We ran PBE0@PBE on Mg2CaSb2 (P-3m1) (+2.4% biaxial strain in the (10-10) plane, other dimensions held) and found that its calculated E_gap is 1.94 eV.